Calculations on the O atom (of those within 4 Å) whose 1s level changes most at an O vacancy holding one H (charge +1) in melt-quenched amorphous InGaZnO4 (quench rate 270 K/ps) with LAK ΔSCF on r2SCAN geometries (remark: not checked against measurements; a learned potential made the glass; some sites include a lasting rearrangement of the glass) yield a 1σ spread of the O 1s core-level binding-energy shift over 24 sites of 0.42 eV.
With r2SCAN ΔSCF, we obtain for the O atom (of those within 4 Å) whose 1s level changes most at interstitial H (charge -1) in amorphous indium gallium zinc oxide with an atomic ratio of In:Ga:Zn = 1:3:2 (remark: not checked against measurements; a learned potential made the glass; some sites aren't minima in HSE06; some sites include a lasting rearrangement of the glass; most sites probably have a lower form) a 1σ spread of the O 1s core-level binding-energy shift over 20 sites of 0.40 eV.
With r2SCAN ΔSCF, we obtain for the O atom (of those within 4 Å) whose 1s level changes most at an O vacancy holding one H (charge -1; with two electrons trapped on metals) in amorphous indium gallium zinc oxide with an atomic ratio of In:Ga:Zn = 1:1:2 (remark: not checked against measurements; a learned potential made the glass; most sites may ionize in a larger cell; most sites include a lasting rearrangement of the glass; most sites are probably less stable than at charge +1) a 1σ spread of the O 1s core-level binding-energy shift over 13 sites of 0.64 eV.
With LAK ΔSCF on r2SCAN geometries, we obtain for the O atom (of those within 4 Å) whose 1s level changes most at an O vacancy (charge +2) in amorphous Ga-Zn mixed oxide with a molar Ga-to-Zn ratio of 2:1 (remark: not checked against measurements; a learned potential made the glass; some sites include a lasting rearrangement of the glass) a 1σ spread of the O 1s core-level binding-energy shift over 6 sites of 0.39 eV.